First-principles data

According to r2SCAN, Sr on Sc's site in cubic Sc2O3 (space group Ia-3) (on the 8a site with 6 O neighbours at a mean 2.12 Å) has an unpaired-electron count n_unp at a net charge of +1 of 0.0.
At the ωB97M-V/SMD//B3LYP-D4 with no outer waters level, [TiCl3(OH)2(H2O)]2− in water (spin-1/2, in a distorted octahedral environment) shows a smallest WBI between Ti and a bonded Cl atom of 0.28, a largest Wiberg index of any bond between titanium and chlorine of 0.54, a Ti–OH Wiberg bond index (min) of 0.74, a highest Wiberg bond index (WBI) between Ti and a hydroxide ligand of 0.75 and a Wiberg bond order between Ti and coordinated water of 0.16.
According to PBEsol, diffusion of interstitial sulfur in cubic InP (space group F-43m) (path: the lowest for long-range travel, charge 0) (remark: the same calculation in r2SCAN missed its lab check) has a migration volume (positive if pressure raises the barrier) of 2.9 Å³, a dE_m/dε for in-plane biaxial strain, (001) plane (ε > 0 in tension, min. over orientations) of -35 meV/%, a strain derivative of the migration barrier for biaxial strain in the (001) plane (tensile positive), maximum over orientations of 38 meV/%, a smallest signed change in migration barrier per unit tensile strain over all orientations, uniaxial stress along [110] of -17 meV/% and a largest (most positive) strain coefficient of the migration energy among orientations, under uniaxial tension along [110] of 49 meV/%.
At the r2SCAN level, a Ga atom (bonded to 4 O; 2.85 Å from the defect) at an O vacancy (charge 0; the missing O was bonded to 3 Ga; nearest metals Ga at 1.6 Å, Ga at 1.6 Å, Ga at 2.9 Å, Zn at 3.7 Å and Ga at 3.7 Å) in non-crystalline Ga-Zn oxide of metal composition Ga:Zn = 5:1 (remark: not checked against measurements; a learned potential made the glass; with the core hole its sign may differ) shows an initial-state contribution to the Ga 1s binding energy shift from the average over Ga atoms in the defect-free film of 0.06 eV and an initial-state Ga 1s core-level shift (CLS) from the same atom's binding energy in the pristine structure of 0.37 eV.
According to PBEsol ΔSCF on r2SCAN+rVV10 geometries, a surface Cu atom (bonded to H and 9 Cu, and to Si of the adsorbate; 0.1 Å above the adsorbate-free surface's top heavy atom) beside the adsorbed product of the step SiH3(NiPr2) → SiH3* + NiPr2* on clean (111) surface of copper (surface concentration Γ = 1.14 nm⁻²) (remark: its lab check passed, but had no case like this; the product may have lower forms) has a Cu 2p3/2 core-level binding energy (CLBE, Fermi-level reference, aligned to one measured peak) of 932.98 eV and a binding energy offset of the copper 2p3/2 photoemission peak from the substrate's own peak of 0.17 eV.
According to r2SCAN on HSE06 geometries, the Rh(Si) defect in 3C-SiC (3C polytype, charge -1, spin 1, about Cs symmetry, nucleus: C with 4 Si at 1.88 to 1.90 Å, 4.76 Å from the atom with the most spin, mean of 4 alike, the lower in isotropic coupling's size of 2 such) (remark: the ground state is unsure) has a Voronoi spin population of the atom of 0.008 electrons.
At the CCSD(T)//ωB97X-D3(BJ) level, the gas-phase electron-impact dissociative ionization NbF5(AsH3) + e⁻ → F⁺ + NbF4(AsH3) + 2e⁻ (remark: not checked against measurements) shows a thermochemical threshold at 0 K of 22.70 eV.
According to LC-ωPBE-D3(BJ)/SMD//B3LYP-D4, Si-Si bond cleavage in Si(SiH3)3-SiH3 (a cluster model of silicon) by NH2O⁻ in aqueous solution (explicit solvation by 3 further H2O, 1 mol dm⁻³ etchant, by an associative mechanism) (remark: this method missed its lab check) has a relative Gibbs energy of the post-reaction complex (25 °C, separated reactants as zero) of -17.1 kJ mol⁻¹.